Compound; Symmetry; Case; Functional; Remark; Magnetic moment [μB per atom]
HfTiRhAg3; P4mm, no. 99; -; GGA-PBEsol; -; 0.08
NbTa2Fe3; P4/mmm, no. 123; -; GGA-PBEsol; -; 0.44
CrPt4Cu3; I4/mmm, no. 139; -; BEEF-vdW; -; 0.34
SrSn2NiF8; P2/m, no. 10; -; PBEsol+SOC; -; 0.17
Mn2IrRu2PtAl2; P-4m2, no. 115; at the lattice parameters of Mn2IrCo2PtAl2; HSEsol; -; 0.93
Dy2CuGa; P4/mmm, no. 123; uniaxially strained by -1.5% along [001]; HSE; not the ground state; 2.61
CoNi2Sn; P4/mmm, no. 123; -; r²SCAN; -; 0.32
Cu2RhCo4Ni; P4/mmm, no. 123; -; HLE17; -; 1.04
Sc2NiInO6; R3, no. 146; -; HSE; -; 0.10
Fe4Co2PdNi; P4mm, no. 99; P = 6 GPa; GGA-PBEsol; -; 1.89
Sr2Fe2OSe2F2; I4/mmm; spins alternating (101) planes; BEEF-vdW; -; 0.00
Mn3Sn; Fm-3m, no. 225; -; BLYP; not the ground state; 1.65
Cu2MnSiS3Se; Cm, no. 8; at the lattice parameters of Cu2CdSiS3Se; r²SCAN; -; 0.62
HfTa2Fe3; P4/mmm, no. 123; -; GGA-PBEsol; -; 0.31
GdCoPb5; P4/mmm, no. 123; at the lattice parameters of GdCoIn5; r²SCAN; -; 1.14
Lu6MnAs2; P-62m, no. 189; -; GGA-PBEsol; -; 0.00